compound, symmetry, system, measured, theory, remark, result
Li2MgTiO4 (lithium magnesium titanium oxide), I-4m2, "(100) surface plane, 10.1 Å slab", -, r²SCAN, -, EA 3.55 eV
A15 Nb3Te, -, "substitutional Br on the Te site, substitution level 1/16", -, r2SCAN+SOC, -, "near-Fermi-level density of states (DOS, window half-width ≈ 0.4 eV) 0.520 states/eV per atom"
Ca2VO4, Pbam, "(010) surface, 4.6 Å film", -, HSE, -, max. atomic spin moment ms 0.867 Bohr magnetons
Cd5S2Se3, I-4m2, "neutral Cd vacancy defect (next to 4 Se), 30-atom supercell, referenced to the pure elements", -, HSE, doubtful: it includes the strain energy of another functional's geometry, E_form 4.63 eV
Pt-Pd-Al compound PtPd2Al, I4/mcm, "(101) surface plane, 6.7 Å slab", -, HSE, doubtful: it includes the strain energy of another functional's geometry, specific surface energy 1.55 J m-2
Ba4Mg4As3PO2, Amm2, -, -, HSE, -, crystal density 4.762 g cm⁻³; ⟨dNN⟩ 2.546 Å; length of lattice vector a 6.222 Å; unit-cell edge length b 6.222 Å; lattice parameter c 16.83 Å; mean nearest-neighbour (NN) distance of arsenic for a coordination number of 8 3.064 Å
MnV2S6 (manganese vanadium sulfide), C2/m, "sheet, layer count 2", -, r2SCAN+D3(BJ), -, net spin moment 0.54 μB/atom
Hf2TiSnTe8, P2/m, -, -, vdW-DF-cx, -, calculated energy band gap 0.00 eV
β-Mn3Al9Si, -, -, -, r2SCAN+rVV10, "doubtful: the moment doesn't fit the electron count, so bands are partly filled on this k-mesh", calculated energy gap between occupied and unoccupied states 0.000 eV
BaZnIn3, I4mm, "neutral B interstitial, 25-atom cell, from the pure elements", -, r2SCAN+SOC, doubtful: it includes the strain energy of another functional's geometry, E_form 2.70 eV
Fe-Ru-Co-Ni compound Fe2RuCo5Ni2, Cm, -, -, GGA-PBEsol, -, E_form 0.07 eV atom⁻¹
Zr-In compound Zr5In, Cmmm, "(010) surface plane, 6.8 Å slab", -, HISS, -, "near-Fermi-level density of states (DOS, window half-width ≈ 0.2 eV) 1.520 states/eV per atom"
Mg2RhNiSb2 (magnesium rhodium nickel antimonide), C2/c, "substitutional Bi on the Sb site, substitution level 1/8", -, GGA-PBEsol, -, "near-Fermi-level density of states (DOS, window half-width ≈ 0.4 eV) 0.566 states/eV per atom"
CsZnBr3 (cesium zinc bromide), C2/m, "(001) surface plane, 11.6 Å slab", -, HSE12s, -, EA 1.99 eV
Pd3Si4, C2/m, -, -, revTPSS, doubtful: it includes the strain energy of another functional's geometry, E_form -0.36 eV atom⁻¹
LaNiAgSi2, P4/nmm, "(100) surface, 8.3 Å film", -, PET-OMat-S (machine-learned potential), -, specific surface energy 1.25 J m-2
Hf-Ti-Ru compound Hf5Ti3Ru2, P1, -, -, PET-MAD-S 1.6 (machine-learned potential), -, arithmetic mean of the Voigt and Reuss shear moduli 57.34 GPa; modulus of elasticity (Hill average) 148.2 GPa; highest Gamma-point phonon wavenumber of the calculated cell 235.3 1/cm; enthalpy of mixing ΔH_mix from the I4/m end members Ti4Ru and Hf4Ru 26.44 meV/atom; Poisson's ratio from the Hill-averaged bulk and shear moduli 0.292; polycrystalline longitudinal sound velocity 4.198 km s⁻¹
BaOsCoO6, P312, "(11-20) surface, 5.1 Å film", -, HSE12, -, max. atomic spin moment ms 2.858 Bohr magnetons
CeNiSi4 (cerium nickel silicide), Cmcm, -, -, HSE, -, volume per atom 15.9 A^3/atom
Sc-Rh-Ag compound Sc3Rh2Ag, P4/mmm, "neutral Sc vacancy defect (13-fold site), cell size N_atoms = 24", -, GGA-PBEsol, -, "near-Fermi-level density of states (DOS, window half-width ≈ 0.4 eV) 0.588 states/eV per atom"
NaLiH2S2, C2, -, -, GGA-PBEsol, -, calculated largest energy gap near the Fermi level 3.192 eV; calculated energy gap between occupied and unoccupied states 3.192 eV
CsRb2BiF6 (cesium rubidium bismuth fluoride), R3, "neutral H interstitial, cell size N_atoms = 40", -, r²SCAN, -, calculated largest energy gap near the Fermi level 3.386 eV; calculated energy gap between occupied and unoccupied states 0.000 eV
VTaC2 (vanadium tantalum carbide), P3, "neutral vanadium vacancy defect (6-fold site), 36-atom supercell, referenced to the pure elements", -, r²SCAN, -, E_form 5.60 eV
MnCu2Al Heusler alloy, Fm-3m, -, "ordered moment = 4 μB (Heusler, for Mn)", TM, -, "near-Fermi-level density of states (DOS, window half-width ≈ 0.2 eV) 0.324 states/eV per atom; mean Fermi velocity ⟨vF⟩ 7.704 10⁵ m/s; spin polarisation near the Fermi level 0.23 %; max. atomic spin moment ms 3.454 Bohr magnetons"